| crystal | space group | functional | remark | result | lab value |
|---|---|---|---|---|---|
| Ti2SnC MAX phase | P63/mmc | DFT (r2SCAN) | - | density 6.31 g/cc; energy above the lowest-energy combination of other phases -40 meV/atom; E_coh 5.84 eV per atom; D(E_F) 0.43 per eV per atom | density = 6.36 g/cm³ |
| B4Mn2Mo | Immm | DFT (r2SCAN) | - | formation energy per atom -0.45 eV per atom | - |
| chalcopyrite CuAlSe2 | I-42d | DFT (r2SCAN) | - | electronic contribution to the dielectric constant from r2SCAN 6.95 | electronic permittivity = 6.3 (chalcopyrite, from refractive index squared) |
| Al2SiTe | I-42d | AFQMC on cohesion (against r2SCAN+rVV10) | - | ΔE_coh (AFQMC − DFT) -0.09 eV per atom | - |
| AsCd2Ge2P3 | C2 | an optimally tuned hybrid (PBE-based) | - | tuned short-range Hartree–Fock exchange fraction 20.0 %; second central moment of the Wannier function used in the tuning procedure 3.15 Å² | - |
| Ca2P2Sr | P-3m1 | AFQMC on cohesion (with the RPA's size correction) | - | cohesive energy from auxiliary-field quantum Monte Carlo 3.731 eV per atom; relative correlation contribution to the cohesive energy 36 % | - |
| AgCu8 | Immm | DFT (r2SCAN) | - | incompressibility 151 GPa | - |
| Al4As4CdS | I-4 | DFT (r2SCAN) | - | formation energy per atom -0.62 eV per atom | - |
| Cr2N6Th3 | I4/mmm | DFT (r2SCAN) | - | formation energy per atom -1.48 eV per atom | - |
| C5Nb2Ta4 | C2/m | DFT (r2SCAN) | - | density 12.15 g/cc; energy above the lowest-energy combination of other phases 5 meV/atom; E_coh 8.23 eV per atom; D(E_F) 0.33 per eV per atom | - |
| Cu3O14V4Zn | P1 | r2SCAN+U | the magnetic order is undecided | magnetic moment per atom 0.05 μB per atom | - |
| ordered Hf0.75Zr0.25N | Pm-3m | a learned potential, at 300 K with vibrations, on a structure that the potential relaxed and DFT didn't | - | MLIP atomic volume at 300 K with phonon contributions 11.71 A^3/atom | - |
| La4SbSe3 | I4/mmm | r2SCAN+rVV10 | - | density 6.35 g/cc; energy above the lowest-energy combination of other phases 16 meV/atom; E_coh 5.55 eV per atom; D(E_F) 0.53 per eV per atom | - |
| AlMn5 | Cmmm | PBEsol+DMFT at 600 K with a fixed double counting, paramagnetic | - | DMFT gap in the paramagnetic phase 0.0 eV; max. local √⟨m_z²⟩ (DMFT) 3.34 Bohr magnetons; DMFT long-time local moment along one axis in the paramagnetic state, maximum over sites 3.04 Bohr magnetons | - |
| Mg2CoCr3S8 | R-3m | DFT (r2SCAN) | - | cell volume per atom 18.3 A^3/atom | - |
| (11-20) Ag6F12Mn surface | R-3 | DFT (r2SCAN) | - | E_surf 0.30 J/m2 | - |
| K2CaI4 | Pbam | DFT (r2SCAN) | - | incompressibility 13 GPa | - |
| FeGe4Sm2 | Amm2 | DFT-PBEsol | 4f levels left out | calculated energy gap 0.00 eV | - |
| Al3Mn | I4/mmm | DFT (r2SCAN) | - | shear modulus of elasticity 73 GPa; elastic modulus (E) 168 GPa | - |
| AlFe3Ho2 | R-3m | DFT (r2SCAN) | - | shear modulus of elasticity 57 GPa; elastic modulus (E) 141 GPa | - |
| (010) K2N2Si surface | Ibam | DFT (r2SCAN) | - | E_surf 0.39 J/m2 | - |
| FeO11P4 | P-1 | PBEsol+DMFT at 600 K | - | magnetic-ion contribution to the states at the poorer edge of that gap 7 % | - |
| Mn3S4Se2 | P3m1 | hybrid DFT (HSE06) | - | cell volume per atom 22.8 A^3/atom | - |
| Cu2Al2SeS3 | C2 | DFT (r2SCAN) | - | incompressibility 84 GPa | - |